DFT results

r²SCAN+U+rVV10 gives NiTcI6 (space group P-31m) a total magnetic moment per atom of 0.00 μ_B/atom.
r2SCAN predicts that Eu$_{2}$MgB$_{2}$O$_{6}$ (space group C2/m, No. 12) has a total magnetic moment per atom of 1.27 μ_B/atom.
r2SCAN predicts that AlCo$_{3}$U$_{2}$ (space group P6$_{3}$/mmc, No. 194) has a total magnetic moment per atom of 0.00 μ_B/atom.
r²SCAN+U predicts that Co2Te3O8 (space group C2/c) has a total magnetic moment per atom of 0.00 μ_B/atom.
r²SCAN+rVV10 gives Np$_{3}$CeRb$_{3}$S$_{8}$ (space group R$\bar{3}$m, No. 166) a total magnetic moment per atom of 0.80 μ_B/atom.
r2SCAN gives ZnRuFe$_{2}$N (space group P4/mmm, No. 123) a total magnetic moment per atom of 0.00 μ_B/atom.
r2SCAN predicts that CeLaO$_{2}$Te (space group I4mm, No. 107) has a total magnetic moment per atom of 0.20 μ_B/atom.
r²SCAN+rVV10 gives PdBiCl$_{6}$ (space group C2/m, No. 12) a total magnetic moment per atom of 0.00 μ_B/atom.
r2SCAN predicts that Sc2TaCo5B2 (space group P4/mbm) has a total magnetic moment per atom of 0.11 μ_B/atom.
r²SCAN+rVV10 predicts that NpS$_{2}$Br$_{2}$ (space group C2/m, No. 12) has a total magnetic moment per atom of 0.00 μ_B/atom.
r2SCAN gives PdCuRbF$_{5}$ (space group Imma, No. 74) a total magnetic moment per atom of 0.00 μ_B/atom.
r2SCAN predicts that MgTi5 (space group Cm) has a total magnetic moment per atom of 0.00 μ_B/atom.
r²SCAN+rVV10 predicts that BiY$_{6}$P$_{4}$ (space group Cmcm, No. 63) has a total magnetic moment per atom of 0.00 μ_B/atom.
r²SCAN+rVV10 gives PuInCsSe$_{3}$ (space group P2$_{1}$/m, No. 11) a total magnetic moment per atom of 0.78 μ_B/atom.
r²SCAN+rVV10 predicts that C$_{28}$H$_{30}$MnN$_{6}$O$_{8}$S$_{2}$ (space group P$\bar{1}$, No. 2) has a total magnetic moment per atom of 0.07 μ_B/atom.
r2SCAN predicts that NiV$_{3}$Zr$_{2}$ (space group R$\bar{3}$m, No. 166) has a total magnetic moment per atom of 0.00 μ_B/atom.
r²SCAN+U+rVV10 predicts that VNaCl$_{4}$ (space group C2/c, No. 15) has a total magnetic moment per atom of 0.33 μ_B/atom.
r2SCAN gives RhCd$_{2}$K$_{3}$O$_{6}$ (space group C2/m, No. 12) a total magnetic moment per atom of 0.00 μ_B/atom.
r2SCAN predicts that Np$_{2}$Ce$_{2}$S$_{7}$ (space group Imm2, No. 44) has a total magnetic moment per atom of 0.73 μ_B/atom.
r²SCAN+U gives V$_{2}$TiScO$_{6}$ (space group R3, No. 146) a total magnetic moment per atom of 0.00 μ_B/atom.
r²SCAN+U predicts that MoInBa$_{2}$O$_{6}$ (space group I4/mmm, No. 139) has a total magnetic moment per atom of 0.00 μ_B/atom.
r2SCAN gives ZnRhCoV (space group P4mm, No. 99) a total magnetic moment per atom of 0.00 μ_B/atom.
r²SCAN+rVV10 gives RhAl$_{2}$Br$_{8}$ (space group C2/m, No. 12) a total magnetic moment per atom of 0.00 μ_B/atom.
r²SCAN+U gives NaV3O6 (space group P-1) a total magnetic moment per atom of 0.40 μ_B/atom.
r²SCAN+U gives K2Np3O8(SeO3)2 (space group P-1) a total magnetic moment per atom of 0.05 μ_B/atom.
r2SCAN predicts that Ca5V3O12(O2) (space group P63/m) has a total magnetic moment per atom of 0.05 μ_B/atom.
r2SCAN predicts that Al$_{2}$Cu$_{4}$CrTi (space group P4/mmm, No. 123) has a total magnetic moment per atom of 0.00 μ_B/atom.
r²SCAN+U predicts that lithium chromium pyrophosphate (LiCrP$_{2}$O$_{7}$) (space group P2$_{1}$, No. 4) has a total magnetic moment per atom of 0.27 μ_B/atom.
r2SCAN predicts that CrRu$_{2}$Si (space group Fm$\bar{3}$m, No. 225) has a total magnetic moment per atom of 0.00 μ_B/atom.
r²SCAN+U gives FeMgTeO$_{6}$ (space group P312, No. 149) a total magnetic moment per atom of 0.00 μ_B/atom.
r²SCAN+U gives Ca$_{2}$Cr(PO$_{4}$)$_{2}$·2H$_{2}$O (space group P$\bar{1}$, No. 2) a total magnetic moment per atom of 0.21 μ_B/atom.
r²SCAN+rVV10 predicts that C$_{13}$H$_{11}$Cl$_{2}$CuN$_{3}$OS (space group P$\bar{1}$, No. 2) has a total magnetic moment per atom of 0.03 μ_B/atom.